TiCu2 in Cmcm, (010) surface, 9.0 Å film
functional: LDA
remark: doubtful: it includes the strain energy of another functional's geometry
surface energy: 1.98 J/m2

Ti4RhAg in P4/mmm, (110) surface, 6.4 Å film
functional: r²SCAN+rVV10
surface energy: 2.38 J/m2

monoclinic AgGa₂Al₃(010) surface in #12, t_film = 13.0 Å
functional: LDA
remark: doubtful: it includes the strain energy of another functional's geometry
surface energy: 1.02 J/m2

rhombohedral La₂PtPd(11-20) surface in #166, t_film = 6.3 Å
functional: HSE06
remark: doubtful: it includes the strain energy of another functional's geometry
surface energy: 0.99 J/m2

Be2Hf in P6/mmm, (11-20) surface, 7.5 Å film
functional: HSE06
remark: doubtful: it includes the strain energy of another functional's geometry
surface energy: 2.77 J/m2

Au2AgSn4 in R-3m, (10-11) surface, 3.9 Å film
functional: PBEsol
surface energy: 0.51 J/m2

orthorhombic Ti₂VSi₂Ge(010) surface in #65, t_film = 12.8 Å
functional: HSE06
remark: doubtful: it includes the strain energy of another functional's geometry
surface energy: 1.11 J/m2

Pd4Al in P213, (001) surface, 9.9 Å film
functional: PBEsol
surface energy: 1.87 J/m2